Computed values

[r2SCAN+rVV10] PtSbTe (P2_13, #198), no spin: volume = 23.7 Å³ per atom